r2SCAN predicts that Ta2IrK2O9 [P-3m1, trigonal] has a total magnetic moment per atom of 0.00 μ_B/atom.
r2SCAN+U+rVV10 gives WMnHgBr7 [C2, monoclinic] a total magnetic moment per atom of 0.00 μ_B/atom.